Computed values

Cd4SeS3 in Pm-3m; revPBE (remark: doubtful: it includes the strain energy of another functional's geometry); excess enthalpy over a mechanical mixture of Fm-3m CdS and Fm-3m CdSe 11.62 meV atom⁻¹